Calculated properties

V8AlGe2 (C2/m)
functional: GGA-PBEsol
lowest optical phonon at the zone centre (negative if imaginary): 141.4 cm⁻¹

Sr4Zn (I4/mmm), neutral Sr vacancy (13-fold site), 25-atom supercell
functional: r²SCAN
density of states within about 0.4 eV of the Fermi level: 1.119 states/eV per atom

AgSn2Sb3 (Cc), neutral Ag-on-Sn antisite defect (site 2 of 2), 36-atom supercell, elemental reference states
functional: SG4
remark: doubtful: it includes the strain energy of another functional's geometry
formation energy: 0.78 eV

ordered Ta0.5Nb0.5N (P-62m), neutral N vacancy, 36-atom supercell, elemental reference states
functional: GGA-PBEsol
formation energy: 4.92 eV

PdCuIn4 (P4/mmm)
functional: r²SCAN
remark: doubtful
elastic Debye temperature: 243.4 K

Hf3Zr3TiN8 (R-3m), neutral N vacancy (6-fold site), 60-atom cell, from the pure elements
functional: r²SCAN
remark: doubtful
formation energy: 4.35 eV

InRhBr6 (C2), two-dimensional (2D) nanosheet, 1-layer slab
functional: r²SCAN+D3(BJ)
ionization potential: 6.91 eV

Sc4SbTe3 (C2/m), Se substituting for Te (site 1 of 2), 1/18 substitution
functional: GGA-PBEsol
substitution energy: -0.75 eV

rock-salt cadmium sulfide, Cr substituting for Cd, 1/27 substitution
functional: r²SCAN+rVV10
remark: doubtful: the moment doesn't fit the electron count, so bands are partly filled on this k-mesh
net spin moment of the cell: 3.25 μB
largest spin moment on one atom: 3.197 μB

Sn2Si3Ge2C (Pm)
functional: N12
density of states within about 0.4 eV of the Fermi level: 0.156 states/eV per atom
energy of mixing from Sn2Ge5C and Sn2Si5C in the Pm structure: -10.64 meV/atom

AgCu3Al3 (R3m), (11-20) facet, 5.5 Å thick layer
functional: r²SCAN
remark: doubtful: the cells may differ in a second way, such as a distortion that only some of them made, so their differences needn't come from the stated change
density of states within about 0.2 eV of the Fermi level: 0.339 states/eV per atom

MgHfAs2 (R3m), (11-20) facet, 9.5 Å thick layer
functional: GGA-PBEsol
surface energy: 1.10 J/m²

LiCdPSe4 (I-4), Zn substituting for Li, 1/5 substitution
functional: r²SCAN
lattice constant a: 6.203 Å
lattice constant c: 9.743 Å
mean distance from the doped site to its 4 nearest neighbours: 2.480 Å
change in volume per atom: -1.604 %

ordered In2.5Ga0.5S4 (I-4), neutral Ga self-interstitial, 28-atom supercell, elemental reference states
functional: HSE
remark: doubtful: it includes the strain energy of another functional's geometry
formation energy: 0.55 eV

Hf2FePdSb2 (I-42d)
functional: PET-OMat-S (machine-learned potential)
shear modulus (Hill average): 67.78 GPa
Young's modulus (Hill average): 174.3 GPa
elastic constant C11: 221.4 GPa
elastic constant C12: 94.62 GPa
elastic constant C13: 86.96 GPa
elastic constant C33: 238.3 GPa

Hf2TiN3 (P21/m), Zr substituting for Hf (site 1 of 2), 12.5% Zr doping
functional: rMS-RPBEl
density of states within about 0.4 eV of the Fermi level: 0.355 states/eV per atom

Co5NiAl2 (Amm2)
functional: WC
net magnetic moment: 0.80 μB per atom

Mn4PdNi5 (Pmmm)
functional: HSE
remark: doubtful: it relaxed to a cell whose proportions differ from the given one's by over 8%
volume: 13.1 Å³ per atom

RbAgH2Br4 (I222), (010) surface, 4.0 Å film
functional: HISS
calculated smallest direct gap: 5.359 eV

Ca5ZnIn4, film with its surfaces parallel to the (110) planes, thickness ~8 Å, Tl replacing the outermost In atoms
functional: HSE
calculated band gap: 0.00 eV

AgCd2GaSe4 (Cm), (010) facet, 4.2 Å thick layer
functional: PBEsol+D3(BJ)
remark: doubtful: it includes the strain energy of another functional's geometry
surface energy: 0.50 J/m²

RuNbO4 (I41md), (110) surface, 9.6 Å film
functional: HISS
remark: doubtful
calculated band gap: 2.08 eV

Ti2CoGa (P4/mmm), Pd substituting for Co, 1/8 substitution
functional: HSE12
density of states within about 0.4 eV of the Fermi level: 0.408 states/eV per atom

TaW2MoS8 (Cm), P substituting for S (site 1 of 8), 1/32 substitution
functional: HSE06+D3(BJ)
remark: doubtful: it includes the strain energy of another functional's geometry
substitution energy: 2.15 eV